Within HSE, CaLa₂Ag₂Al₇ (R3m, rhombohedral) is found to have a density of electronic states g(E) within roughly 0.4 eV on either side of the Fermi level of 0.338 states/eV per atom. Ti₃CuAl₂ (P2/m, monoclinic) was studied in HSE, where its density of electronic states g(E) within roughly 0.4 eV on either side of the Fermi level equals 0.676 states/eV per atom. Within r2SCAN+SOC, a neutral vacant Cu site in Mo₅CuAl₂ (P4̄m2, tetragonal) (32 atoms per supercell) is found to have a density of electronic states g(E) within roughly 0.4 eV on either side of the Fermi level of 0.580 states/eV per atom. Within r²SCAN, N substituting for C in Ti3AuC (Cmcm) (1 in 6) is found to have a density of electronic states g(E) within roughly 0.4 eV on either side of the Fermi level of 0.699 states/eV per atom. AlB2-type NbB₂ was studied in r2SCAN+D3(BJ), where its density of electronic states g(E) within roughly 0.4 eV on either side of the Fermi level equals 0.310 states/eV per atom. Neutral H at an interstitial site in La₂TiIr₃Si₄ (P4̄m2, tetragonal) (30 atoms per supercell) was studied in r²SCAN, where its density of electronic states g(E) within roughly 0.4 eV on either side of the Fermi level equals 0.580 states/eV per atom. Within GGA-PBEsol, a Se substitutional on N (next to 3 Hf and 3 Zr) in Hf₃Zr₄TiN₈ (R3̄m, rhombohedral) (1/16 substitution) is found to have a density of electronic states g(E) within roughly 0.4 eV on either side of the Fermi level of 0.348 states/eV per atom. Within r²SCAN, a Sb substitutional on S in 2H-TaS₂ (P6₃/mmc, hexagonal) (1/16 substitution) (remark: doubtful: the cells may differ in a second way, such as a distortion that only some of them made, so their differences needn't come from the stated change) is found to have a density of electronic states g(E) within roughly 0.4 eV on either side of the Fermi level of 0.569 states/eV per atom. Within DFT-LDA, a Se substitutional on Te in La₂PTe (R3̄m, rhombohedral) (1/7 substitution) is found to have a density of electronic states g(E) within roughly 0.4 eV on either side of the Fermi level of 0.384 states/eV per atom. Within r²SCAN, a Sb substitutional on Se (site 2 of 3) in TaW₃S₂Se₆ (P6̄m2, hexagonal) (doped with 16.7% antimony) is found to have a density of electronic states g(E) within roughly 0.4 eV on either side of the Fermi level of 0.353 states/eV per atom. A neutral vacant Ge site (5-fold site) in SrZn₄Ge₃ (P4/mmm, tetragonal) (32 atoms per supercell) was studied in HSE, where its density of electronic states g(E) within roughly 0.4 eV on either side of the Fermi level equals 0.190 states/eV per atom. Within vdW-DF-C09, a Co substitutional on Cu in T′-La₂CuO₄ (1/5 substitution) is found to have a density of electronic states g(E) within roughly 0.4 eV on either side of the Fermi level of 0.226 states/eV per atom, a spin polarization near the Fermi level of -52.62 %, a total spin magnetic moment of the cell of 2.629 μ_B and a maximum site-projected spin moment of 1.862 μ_B.